DFT results

Task: estimate the r2SCAN+D3(BJ) result for Sr₂GeSe₄ [P2₁/m].
Answer: ⟨ε_∞⟩ 5.374 and static refractive index n(0) averaged over directions 2.318

Task: estimate the PBEsol result for Sn₃Pb₂BeTe₆ [C2/m].
Answer: E_form -0.21 eV per atom

Q: What does vdW-DF-cx give for CdHgZn2S4 [P-42m]?
A: The electron effective mass is 0.11 m₀.

Q: What does r2SCAN give for SnCd₃Te₄ [I4̄2m]?
A: The min. optical phonon freq. at Γ (imag. as negative) is 26.02 cm-1.

Task: estimate the SevenNet-l3i5 (machine-learned potential) result for SnPd₂Au₂Sb [I4mm].
Answer: single-crystal elastic constant C44 17.36 GPa, Hill-averaged Poisson ratio 0.410, polycrystalline longitudinal sound velocity 3.214 km s⁻¹, S-wave velocity of the polycrystalline material 1.256 km s⁻¹ and elastic Debye temperature θ_D 155.8 K

Q: What does r2SCAN+rVV10 give for FeAsS₄ [C2/m] (remark: not the ground state; without LO-TO splitting)?
A: The maximum zone-center phonon frequency (no LO-TO splitting) is 377 cm-1.

Q: What does PBEsol give for GaAlN2 [P4/mmm] (-3% uniaxial strain along [100])?
A: The low-frequency dielectric constant is 32.4.

Task: estimate the r2SCAN result for InPdY [P6̄2m] (remark: without LO-TO splitting).
Answer: maximum zone-center phonon frequency (no LO-TO splitting) 169 cm-1

Task: estimate the r2SCAN result for CdZnMgSeTe₂ [C2].
Answer: electron effective mass 0.14 m₀

Task: estimate the MS0 result for TaZr₃N [Pm3̄m].
Answer: E_form -0.68 eV per atom

Q: What does PET-OMAD-S (machine-learned potential) give for ordered Sr₀.₅Ca₀.₅La₂CSn [I4/mmm]?
A: The shear modulus (VRH average) is 34.57 GPa, the Hill-averaged Young's modulus is 85.67 GPa, the Γ-point frequency of the computational cell's topmost phonon branch is 402.9 cm-1, the Hill-averaged Poisson ratio is 0.239, the polycrystalline longitudinal sound velocity is 4.176 km s⁻¹ and the S-wave velocity of the polycrystalline material is 2.446 km s⁻¹.

Task: estimate the r2SCAN result for AcSCl [F-43m].
Answer: calculated direct gap E_g,dir 4.186 eV